Simulation summary

## LiTlBaCl4 in #11
r2SCAN+rVV10 results
zz component of the Ba electric-field-gradient tensor in its principal axis system: 6.19 ×10²¹ V/m²
EFG asymmetry parameter η at the Ba site: 0.96
Ba NQCC (absolute value): 35.3 MHz
highest Ba NQR frequency: 20.2 MHz

## Cs2MnI5 in #123
r2SCAN+U+rVV10 results
zz component of the Cs electric-field-gradient tensor in its principal axis system: 4.04 ×10²¹ V/m²
EFG asymmetry parameter η at the Cs site: 0.28
Cs NQCC (absolute value): 0.335 MHz
highest Cs NQR frequency: 0.071 MHz
zz component of the Mn electric-field-gradient tensor in its principal axis system: 2.34 ×10²¹ V/m²
EFG asymmetry parameter η at the Mn site: 0.00